## heavily germanium-doped AlAs (F-43m, 1.4×10²¹ dopant atoms/cm³ on 6.25% of the arsenic sites), periodically repeated neutral dopants, lattice constants fixed at the undoped r2SCAN values, no SOC
r²SCAN results
remark: not checked against measurements
shift on doping of the lowest level into which the valence band edge splits: -0.483 eV
spectral weight of the lowest level into which the valence band edge splits: 17 %
shift on doping of the second-lowest level into which the valence band edge splits: 0.283 eV
spectral weight of the second-lowest level into which the valence band edge splits: 82 %

## cubic BN (F-43m) with Cd on 6.25% of the B sites (5.3×10²¹ cm⁻³), periodic array of neutral dopants, at the undoped r2SCAN lattice, no spin-orbit coupling
TASK on r2SCAN geometries results
remark: not checked against measurements; its carriers are neither clearly free nor bound; the valence band edge is ill-defined
shift on doping of the lowest level into which the valence band edge splits (majority spin): -0.907 eV
spectral weight of the lowest level into which the valence band edge splits (majority spin): 43 %
shift on doping of the second-lowest level into which the valence band edge splits (majority spin): 0.629 eV
spectral weight of the second-lowest level into which the valence band edge splits (majority spin): 43 %

## P42/mnm SnO2 with [Se_O] = 1.7×10²¹ cm⁻³ (3.12% of O sites), periodic array of neutral dopants, undoped r2SCAN lattice, site symmetry m, no SOC
r²SCAN results
remark: not checked against measurements; another form is close in energy, and other methods may prefer it
shift on doping of the lowest level into which the valence band edge splits: -0.146 eV
spectral weight of the lowest level into which the valence band edge splits: 78 %
shift on doping of the second-lowest level into which the valence band edge splits: 0.606 eV
spectral weight of the second-lowest level into which the valence band edge splits: 8 %

## P-4m2 phase of Si3Ge with thallium substituted for 3.12% of its germanium atoms (3.8×10²⁰ dopants per cm³), non-SOC calculation, ordered alloy host at its undoped r2SCAN lattice constants, periodic neutral impurity array
LAK on r2SCAN geometries results
remark: not checked against measurements
shift on doping of the lowest level into which the valence band edge splits: -0.330 eV
spectral weight of the lowest level into which the valence band edge splits: 26 %
shift on doping of the second-lowest level into which the valence band edge splits: 0.186 eV
spectral weight of the second-lowest level into which the valence band edge splits: 73 %

## AlAs:Ge (F-43m, N_Ge = 3.4×10²⁰ cm⁻³, 1.56% of As sites), periodically repeated neutral dopants, lattice constants fixed at the undoped r2SCAN values, no SOC
r²SCAN results
remark: not checked against measurements; its carriers are neither clearly free nor bound; the valence band edge is ill-defined
shift on doping of the lowest level into which the valence band edge splits: -0.181 eV
spectral weight of the lowest level into which the valence band edge splits: 32 %
shift on doping of the second-lowest level into which the valence band edge splits: 0.150 eV
spectral weight of the second-lowest level into which the valence band edge splits: 68 %

## heavily zinc-doped BAs (F-43m, 2.3×10²¹ dopant atoms/cm³ on 6.25% of the boron sites), periodically repeated neutral dopants, lattice constants fixed at the undoped r2SCAN values, no SOC
r²SCAN results
remark: not checked against measurements
shift on doping of the lowest level into which the valence band edge splits: -1.282 eV
spectral weight of the lowest level into which the valence band edge splits: 14 %
shift on doping of the second-lowest level into which the valence band edge splits: 0.385 eV
spectral weight of the second-lowest level into which the valence band edge splits: 82 %

## GaN:Cl (P6₃mc) with [Cl] = 6.1×10²⁰ cm⁻³ (1.39% of N sites), periodically repeated neutral dopants, lattice constants fixed at the undoped r2SCAN values, no SOC
r²SCAN results
remark: not checked against measurements
shift on doping of the lowest level into which the valence band edge splits: -0.387 eV
spectral weight of the lowest level into which the valence band edge splits: 11 %
shift on doping of the second-lowest level into which the valence band edge splits: -0.006 eV
spectral weight of the second-lowest level into which the valence band edge splits: 86 %

## 4H-SiC:Pb (P63mc, [Pb] = 1.3×10²¹ cm⁻³, 2.78% of C sites), charge-neutral periodic doping, hexagonal site bonded to 4 silicon atoms, cell fixed to the undoped r2SCAN lattice, dopant site symmetry 3m, no spin-orbit interaction
HSE06 on r2SCAN geometries results
remark: not checked against measurements; another form is close in energy, and other methods may prefer it
shift on doping of the lowest level into which the valence band edge splits: -0.219 eV
spectral weight of the lowest level into which the valence band edge splits: 79 %
shift on doping of the second-lowest level into which the valence band edge splits: 1.629 eV
spectral weight of the second-lowest level into which the valence band edge splits: 15 %

## Zn2SnO4 (P4122) doped with 1.5×10^21 cm^-3 Hf on Zn sites (6.25% substitution), dopants: neutral and periodic, site neighbors: 6 O, lattice: undoped r2SCAN, site symmetry: 2, SOC: off
r²SCAN results
remark: not checked against measurements; another form is close in energy, and other methods may prefer it
shift on doping of the lowest level into which the valence band edge splits: -0.451 eV
spectral weight of the lowest level into which the valence band edge splits: 10 %
shift on doping of the second-lowest level into which the valence band edge splits: -0.102 eV
spectral weight of the second-lowest level into which the valence band edge splits: 43 %
shift on doping of the third-lowest level into which the valence band edge splits: 0.047 eV
spectral weight of the third-lowest level into which the valence band edge splits: 27 %

## β-Ga2O3 (C2/m) containing As_Ga defects at 6.3×10²⁰ cm⁻³ (1.67% of all Ga sites), uncharged dopants in a regular array, each next to 6 oxygen atoms, r2SCAN lattice as before doping, mirror-only site symmetry, SOC ignored
r²SCAN results
remark: not checked against measurements; another form is close in energy, and other methods may prefer it
shift on doping of the lowest level into which the valence band edge splits: -0.120 eV
spectral weight of the lowest level into which the valence band edge splits: 9 %
shift on doping of the second-lowest level into which the valence band edge splits: -0.005 eV
spectral weight of the second-lowest level into which the valence band edge splits: 88 %

## SiGe:O (F-43m, N_O = 3.7×10²⁰ cm⁻³, 1.56% of Ge sites), ordered alloy, periodic array of neutral dopants, at the undoped r2SCAN lattice, site symmetry mm2, no spin-orbit coupling
LAK on r2SCAN geometries results
remark: not checked against measurements
shift on doping of the lowest level into which the valence band edge splits: -0.080 eV
spectral weight of the lowest level into which the valence band edge splits: 57 %
shift on doping of the second-lowest level into which the valence band edge splits: 0.017 eV
spectral weight of the second-lowest level into which the valence band edge splits: 32 %

## heavily magnesium-doped BP (F-43m, 1.3×10²¹ dopant atoms/cm³ on 3.12% of the boron sites), periodically repeated neutral dopants, lattice constants fixed at the undoped r2SCAN values, no SOC
LAK on r2SCAN geometries results
remark: not checked against measurements; its carriers are neither clearly free nor bound; the valence band edge is ill-defined
shift on doping of the lowest level into which the valence band edge splits: -0.794 eV
spectral weight of the lowest level into which the valence band edge splits: 27 %
shift on doping of the second-lowest level into which the valence band edge splits: 0.366 eV
spectral weight of the second-lowest level into which the valence band edge splits: 70 %

## 2H-MoTe2:Sn (P63/mmc, [Sn] = 5.4×10²⁰ cm⁻³, 4.17% of Mo sites), layered crystal in bulk form, neutral dopant superlattice, r2SCAN+rVV10 cell parameters of the undoped host, SOC excluded
TASK on r2SCAN+rVV10 geometries results
remark: not checked against measurements; the valence band edge is ill-defined
shift on doping of the lowest level into which the valence band edge splits (minority spin): -0.136 eV
spectral weight of the lowest level into which the valence band edge splits (minority spin): 40 %
shift on doping of the second-lowest level into which the valence band edge splits (minority spin): -0.071 eV
spectral weight of the second-lowest level into which the valence band edge splits (minority spin): 46 %

## substitutionally Hf-doped MgZnO2 (Pmc21), Hf_Mg on 3.12% of the Mg sites, 6.6×10²⁰ cm⁻³, non-SOC calculation, ordered alloy host at its undoped r2SCAN lattice constants, periodic neutral impurity array
r²SCAN results
remark: not checked against measurements
shift on doping of the lowest level into which the valence band edge splits: -0.055 eV
spectral weight of the lowest level into which the valence band edge splits: 27 %
shift on doping of the second-lowest level into which the valence band edge splits: 0.030 eV
spectral weight of the second-lowest level into which the valence band edge splits: 57 %

## SiGe (F-43m) with Mg on 3.12% of the Si sites (7.3×10²⁰ cm⁻³), ordered alloy, periodic array of neutral dopants, at the undoped r2SCAN lattice, no spin-orbit coupling
HSE06 on r2SCAN geometries results
remark: not checked against measurements; its carriers are neither clearly free nor bound; the valence band edge is ill-defined
shift on doping of the lowest level into which the valence band edge splits (minority spin): -0.440 eV
spectral weight of the lowest level into which the valence band edge splits (minority spin): 38 %
shift on doping of the second-lowest level into which the valence band edge splits (minority spin): 0.517 eV
spectral weight of the second-lowest level into which the valence band edge splits (minority spin): 60 %

## GaAs:Sn (F-43m, N_Sn = 3.4×10²⁰ cm⁻³, 1.56% of As sites), periodically repeated neutral dopants, lattice constants fixed at the undoped r2SCAN values, no SOC
LAK on r2SCAN geometries results
remark: not checked against measurements; its carriers are neither clearly free nor bound; the valence band edge is ill-defined
shift on doping of the lowest level into which the valence band edge splits: -0.258 eV
spectral weight of the lowest level into which the valence band edge splits: 31 %
shift on doping of the second-lowest level into which the valence band edge splits: 0.195 eV
spectral weight of the second-lowest level into which the valence band edge splits: 67 %

## γ-InSe (R3m) with As on 3.12% of the Se sites (5.3×10²⁰ cm⁻³), bulk layered crystal, periodic array of neutral dopants, site beside 3 In (in its layer's lower half, along z), at the undoped r2SCAN+rVV10 lattice, site symmetry 3m, no spin-orbit coupling
HSE06 on r2SCAN+rVV10 geometries results
remark: not checked against measurements; another form is close in energy, and other methods may prefer it
shift on doping of the lowest level into which the valence band edge splits: -0.520 eV
spectral weight of the lowest level into which the valence band edge splits: 11 %
shift on doping of the second-lowest level into which the valence band edge splits: 0.204 eV
spectral weight of the second-lowest level into which the valence band edge splits: 87 %

## β-Ga2O3 (C2/m) with substitutional Pb_Ga at a concentration of 1.6×10²¹ cm⁻³ (4.17% of Ga sites), uncharged dopants in a regular array, each next to 6 oxygen atoms, r2SCAN lattice as before doping, mirror-only site symmetry, SOC ignored
r²SCAN results
remark: not checked against measurements; another form is close in energy, and other methods may prefer it; its carriers are neither clearly free nor bound
shift on doping of the lowest level into which the valence band edge splits (minority spin): -0.045 eV
spectral weight of the lowest level into which the valence band edge splits (minority spin): 11 %
shift on doping of the second-lowest level into which the valence band edge splits (minority spin): 0.015 eV
spectral weight of the second-lowest level into which the valence band edge splits (minority spin): 76 %

## In2O3 in the Ia-3 structure with 3.12% substitution of In by Se (9.5×10²⁰ cm⁻³), dopants: neutral and periodic, site neighbors: 6 O, lattice: undoped r2SCAN, site symmetry: 1, SOC: off
LAK on r2SCAN geometries results
remark: not checked against measurements; another form is close in energy, and other methods may prefer it
shift on doping of the lowest level into which the valence band edge splits: -0.278 eV
spectral weight of the lowest level into which the valence band edge splits: 11 %
shift on doping of the second-lowest level into which the valence band edge splits: -0.125 eV
spectral weight of the second-lowest level into which the valence band edge splits: 20 %
shift on doping of the third-lowest level into which the valence band edge splits: 0.058 eV
spectral weight of the third-lowest level into which the valence band edge splits: 52 %

## 3C-SiC crystal (F-43m) with 3.0×10²¹ oxygen atoms per cubic centimeter incorporated on 6.25% of its silicon sites, periodic neutral dopants on C2v sites, pristine r2SCAN cell, no SOC
r²SCAN results
remark: not checked against measurements
shift on doping of the lowest level into which the valence band edge splits (majority spin): -0.248 eV
spectral weight of the lowest level into which the valence band edge splits (majority spin): 29 %
shift on doping of the second-lowest level into which the valence band edge splits (majority spin): 0.004 eV
spectral weight of the second-lowest level into which the valence band edge splits (majority spin): 30 %
shift on doping of the third-lowest level into which the valence band edge splits (majority spin): 0.050 eV
spectral weight of the third-lowest level into which the valence band edge splits (majority spin): 14 %

## heavily silicon-doped GaP (F-43m, 1.5×10²¹ dopant atoms/cm³ on 6.25% of the phosphorus sites), periodically repeated neutral dopants, lattice constants fixed at the undoped r2SCAN values, no SOC
r²SCAN results
remark: not checked against measurements
shift on doping of the lowest level into which the valence band edge splits: -0.763 eV
spectral weight of the lowest level into which the valence band edge splits: 10 %
shift on doping of the second-lowest level into which the valence band edge splits: 0.267 eV
spectral weight of the second-lowest level into which the valence band edge splits: 89 %

## 4H-SiC:Mg (P63mc, [Mg] = 3.0×10²¹ cm⁻³, 6.25% of Si sites), charge-neutral periodic doping, quasicubic site bonded to 4 carbon atoms, cell fixed to the undoped r2SCAN lattice, dopant site symmetry 3m, no spin-orbit interaction
r²SCAN results
remark: not checked against measurements; another form is close in energy, and other methods may prefer it; the valence band edge is ill-defined
shift on doping of the lowest level into which the valence band edge splits (majority spin): -0.293 eV
spectral weight of the lowest level into which the valence band edge splits (majority spin): 27 %
shift on doping of the second-lowest level into which the valence band edge splits (majority spin): 0.074 eV
spectral weight of the second-lowest level into which the valence band edge splits (majority spin): 68 %

## InAs:Mn (F-43m, N_Mn = 5.6×10²⁰ cm⁻³, 3.12% of In sites), periodic doping, neutral charge state, lattice vectors held at pristine r2SCAN+rVV10 values, SOC off
TASK on r2SCAN geometries results
remark: not checked against measurements
shift on doping of the lowest level into which the valence band edge splits (majority spin): -0.615 eV
spectral weight of the lowest level into which the valence band edge splits (majority spin): 8 %
shift on doping of the second-lowest level into which the valence band edge splits (majority spin): 0.165 eV
spectral weight of the second-lowest level into which the valence band edge splits (majority spin): 91 %

## InN (P63mc) with Ge on 6.25% of the In sites (2.0×10²¹ cm⁻³), periodic array of neutral dopants, at the undoped r2SCAN lattice, no spin-orbit coupling
LAK on r2SCAN geometries results
remark: not checked against measurements
shift on doping of the lowest level into which the valence band edge splits: -0.565 eV
spectral weight of the lowest level into which the valence band edge splits: 8 %
shift on doping of the second-lowest level into which the valence band edge splits: -0.035 eV
spectral weight of the second-lowest level into which the valence band edge splits: 84 %